First-principles data

crystal & symmetry & system & functional & result \\
\hline
FeCoNi intermetallic & P3m1, no. 156 & (11-20) facet, t_film = 3.7 Å & GGA-PBEsol & mean distance to the nearest neighbour 2.328 Å; distance between the film's outermost nuclei 2.372 Å; shortest distance between two atoms 2.204 Å \\
Bi2Te2S & R-3m, no. 166 & nanosheet, 1L & PBEsol+D3(BJ) & ionization energy 5.47 eV \\